Computed values

compound; symmetry; case; theory; adsorption energy of N by r2SCAN [eV]
Co₂Hf₂In₅Zr₂(101̄) slab; P2/m; slab: large; DFT-r2SCAN; -1.25